Simulation summary

r²SCAN predicts that a (100) slab of CaCuN (calcium copper nitride) (P4₂/mmc) has a γ_surf of 1.41 J m⁻².

r2SCAN+rVV10 gives a (001) slab of LaGaTe₂ (lanthanum gallium telluride) (P2₁/m) a γ_surf of 0.60 J m⁻².